Calculated properties

| formula | case | theory | remark | result |
|---|---|---|---|---|
| surface reaction TaBr2(a) → TaBr(a) + Br(a) on the N termination of ε-TaN(10-11) | - | rev-vdW-DF2 | this method missed its lab check | energy barrier for the surface reaction from the adsorbed initial state 0.02 eV |
| polar orthorhombic (Pca21) HfO2 with Ti on 6.25% of the cation sites | cell relaxed to zero stress, single Hf30Ti2O64 SQS, all units switched together via the tetragonal structure | r²SCAN+rVV10 | - | mean distance moved by the anions relative to the cations 0.569 Å; effective charge of an anion over its travel -1.95 e |